* TbTc2 (P63/mmc), (10-11) surface, ending in Tc over TbTc and, on the other side, ending in TbTc over Tb: r2SCAN meta-GGA γ_avg 2.00 J/m2, isotropic part of the mean tensile surface stress 2.4 N/m
* (110)-oriented Mo2Si surface (No. 140), outermost layer a half layer of Mo, subsurface 2 Si and, on the other side, outermost layer a half layer of Mo, subsurface 2 Mo: r2SCAN meta-GGA γ_avg 2.90 J/m2, isotropic part of the mean tensile surface stress 2.9 N/m